Simulation summary

Formula	Functional	Remark	Forward activation barrier from the adsorbed reactant [eV]
reaction Al(CH3)(Cp)* → Al(Cp)* + CH3* on Al/Sc-terminated Al3Sc(111)	r2SCAN+rVV10//rev-vdW-DF2	the same calculation in rev-vdW-DF2 missed its lab check	0.63